DFT results

At the rev-vdW-DF2 level, HCOOH adsorbed on Ir(111) precovered with 3.1 acac per nm² (1.61 nm² cell, acac: acetylacetonate) (remark: this method missed its lab check on clean surfaces; the layer rearranges into a lower form than its reference; the layer has a lower arrangement that the search missed; the search may have missed a lower arrangement of the layer; the clean surface's cell may differ in width; it binds differently on the clean surface) shows a change in E_ads with respect to the pristine surface (positive = less strongly bound) of 0.06 eV.

At the r²SCAN ΔSCF on r²SCAN+rVV10 geometries level, an F atom (bonded to C; one of 3 alike) of intact adsorbed CF3I on bare (111)-oriented copper surface (coverage 1.14 per nm²) (remark: not checked against measurements; a charge-transfer final state, so the main line may lie higher) shows a ΔBE(F 1s) vs. F bonded to C in CF3I(g) (adsorbate-free surface work function Φ added) of -2.20 eV and an electronic relaxation part of the work-function-corrected fluorine 1s XPS shift vs. F attached to C in CF3I vapour (Φ of the adsorbate-free surface added) of -2.52 eV.

According to r²SCAN+rVV10//rev-vdW-DF2, the surface dissociation step RuCl2(CO)* + * → RuCl(CO)* + Cl* on Al/Ru-terminated RuAl(110) (remark: the same calculation in rev-vdW-DF2 missed its lab check; the slab's lower magnetic state isn't used) has a forward activation barrier from the adsorbed reactant of 0.10 eV.

At the DFT-r2SCAN level, osmium diffusion via vacancies in silver (Ag) (Fm-3m, No. 225) (on Ag's site, paired with a vacancy of Ag) shows a QB(Os, TS) from Bader charge analysis of -0.06 e, a μ(Os) at the transition state of 1.95 μ_B, a relaxation volume ΔV_rel at the transition state of -4.9 Å^3 and a minimum Os-Ag distance at the transition state of 2.68 Å.

At the r²SCAN molecular dynamics level, the recoil ejection of O from the surface of fluorinated bixbyite In2O3(111), with 3.4 bridging F per nm² (kick 25° from the outward normal at a random open azimuth to the O atom, which has 3 O-In bonds to the surface and lies 0.63 Å below the highest atom, 1.78 nm² cell at 0 K, one trajectory after a recoil of 7.707 eV) shows an increase in potential energy at t = 6.69 fs of 1.16 eV, an increase in potential energy at t = 13.16 fs of 2.98 eV, an increase in potential energy at t = 21.05 fs of 4.47 eV, an increase in potential energy at t = 32.16 fs of 5.25 eV, an increase in potential energy at t = 47.5 fs of 5.92 eV and an increase in potential energy at t = 67.94 fs of 6.18 eV.

At the LAK on r²SCAN geometries level, an In atom (bonded to 6 O; 3.70 Å from the defect) at interstitial H (charge -1; as a hydroxyl; nearest metals Ga at 2.5 Å, Ga at 2.6 Å, In at 2.7 Å, In at 3.2 Å and Ga at 3.2 Å) in non-crystalline In-Ga oxide of metal composition In:Ga = 1:2 (remark: such values missed their lab check, which had only other elements; a learned potential made the glass; metals trap two of the electrons, and in HSE06 such forms are almost never as stable as charge +1) shows a ¹¹⁵In NMR quadrupolar coupling parameter C_Q of -128 MHz.

According to RPBE, Ru diffusing along the Ir(111)/TiN(111) CSL interface (Ti termination) (matched at 16:13 surface cells, rotated by 13.9°, TiN strained by 0.8% and 0.8%) (remark: the same calculation in r2SCAN missed its lab check; an idealized interface; metastable, as the host can rebuild around the defect) has a total activation energy for diffusion along [-101] of 3.79 eV and a total activation energy for diffusion along [1-21] of 3.79 eV.

At the PBE0-D3(BJ) on r²SCAN+rVV10 geometries level, the reaction Ge-O + HBr → Ge-Br + H-O of one molecule with one Ge-O bond in GeO2 glass (at one 1.75 Å bond picked as typical, with the attacked Ge bonded to 4 O, and the leaving O to 2 Ge at an angle of 135° to the bond) (remark: a learned potential made the glass; the attacked bond doesn't fully break) shows a calculated Γ-point band gap of the product supercell of 5.18 eV.

According to HSE06 on r²SCAN geometries, an In atom (with a share of the trapped electrons; neighbours O at 2.06, 2.14 and 2.21 Å; nearest metal In at 2.94 Å; 1.52 Å from the defect) at an O vacancy with one H 2.8 Å away (charge -1; as H on metal; the missing O was bonded to 3 In; the metals nearest to the vacant site are In at 1.5 Å, In at 1.9 Å, In at 2.3 Å, In at 2.8 Å and In at 3.4 Å) in non-crystalline In-Zn oxide of metal composition In:Zn = 5:1 (remark: such values missed their lab check, which had only other elements; a learned potential made the glass; metals trap two of the electrons, and in HSE06 such forms are almost never as stable as charge +1; the sign means little, as η is near 1) has a ¹¹⁵In NMR quadrupolar coupling parameter C_Q of -237 MHz and an asymmetry ηQ of the quadrupole coupling tensor of 0.92.

According to PBEsol on rescaled r²SCAN geometries, a freestanding 0.81-nm-diameter nanowire oriented along the [100] direction of dinickel silicide (Ni2Si) (Pnma, No. 62) (24 atoms per repeat, as Ni16Si8) (remark: partly reconstructed from the ideal cut) has a density of states at the Fermi level of 0.475 states/(eV atom).

According to DFT-PBEsol, a single Ru adatom on Pt(111) with a quarter monolayer of Cl (remark: the same calculation in r2SCAN+rVV10 missed its lab check on metal adatoms; a lower site may have been missed; functionals disagree on its spin; the clean slab's structure differs between functionals; the added element's arrangement is assumed; one such structure, met by chance) has an E_ads relative to the isolated atom, incorporated or surface-restructured configuration of -6.997 eV.

At the DFT-r2SCAN level, a boron interstitial (B_i) in tungsten (W) (Pm-3n, No. 223) (most stable site, B next to 7 W) shows a closest B-W contact of 1.98 Å and a distance from B to the nearest ideal W lattice site of 1.56 Å.